{"compound": "B at the Σ7 (21-30)[0001] symmetric tilt grain boundary in hcp Ru", "system": "one solute atom per 0.61 nm²", "method": "DFT-r2SCAN", "remark": "not checked against measurements; the host has moments that may be an artifact", "surface segregation energy from an interstitial site in bulk Ru, solute at its most stable site on either fracture surface (negative if bound) [eV]": -1.82}
{"compound": "B at the coincidence interface of Ru(0001) with Ta-terminated WC-type TaN(0001)", "system": "one solute atom per 1.01 nm², matched at 16:13 surface cells, rotated by 13.9°, TaN strained by 2.2% and 2.2%", "method": "DFT-r2SCAN", "remark": "not checked against measurements; an idealized interface, with no sites tried inside the TaN; the host has moments that may be an artifact; the conductor would break within itself first", "E_seg,FS (interstitial site in bulk Ru, solute on the TaN fracture surface, negative if favourable) [eV]": -1.38}